[transition-state theory on rev-vdW-DF2//r²SCAN+rVV10] amorphous HfO2 with a surface F density of 6.7 nm⁻², reaction F* + HfCl4 → Cl* + HfFCl3 at a full inhibitor layer of aniline (bound by aniline → aniline*; 3.3 per nm²), lateral cell area 1.19 nm², under 10 Pa of gas (remark: not checked against measurements; from a constrained structure, not a true saddle; one patch of a glass that a learned potential made; the slab has a lower form; the top may be a constrained point on the way into the layer; with estimated vibrations): log10 of the net rate per site in s⁻¹, ignoring competing reactions (150 °C) = -4.5, log10 of the net rate per site in s⁻¹, ignoring competing reactions (250 °C) = -3.8, log10 of the net rate per site in s⁻¹, ignoring competing reactions (350 °C) = -3.4